First-principles data

Crystal  Symmetry  Case  Functional  Remark  Result  experiment
Ba₄Cu₂Au  P1  ordered, space group P1  BEEF-vdW  doubtful: it includes the strain energy of another functional's geometry  energy relative to the ordered C2/m structure -3.646 meV/atom  -
ScCsSe2O8  P-3m1  -  r2SCAN meta-GGA  -  volumetric mass density 3.404 g/cc; average distance from each atom to its closest neighbor 1.814 angstrom; unit-cell edge length a 5.543 angstrom; lattice parameter c 8.502 angstrom; mean distance between the cesium site and the 12 closest atoms 3.355 angstrom  -
Mo₂ZrTiSi₄  Pm  -  PET-OMAD-S (machine-learned potential)  -  volume 15 Å³/atom  -
orthorhombic SrCuO₂  -  -3.6% uniaxial deformation along [001]  rMS-RPBEl  -  DOS within ~0.2 eV of E_F 0.173 states/eV per atom  -
RuNi₂Pt₂Pd  P4/mmm  -  PET-OMat-S (machine-learned potential)  -  volume 14 Å³/atom  -
Ru₂CoPt₄Ti  P4/mmm  -  DFT (PBEsol)  not the ground state  E_form -0.3 eV atom⁻¹  -
α-quartz GeO₂  -  uniaxial [11̄00] strain of +1.5%, laterally clamped  ωB97X  -  theoretical energy gap 10.5 eV  unstrained GeO2 (hexagonal, quartz type, P3121): band gap = 6.6 eV
MgZrS2  P63/mmc  on the lattice of MgZrSe2  SOGGA11  -  shear modulus (VRH average) 40.01 GPa; E_Hill 95.89 GPa; elastic stiffness c11 106.2 GPa; elastic stiffness c12 19.28 GPa; elastic stiffness c13 24.99 GPa  -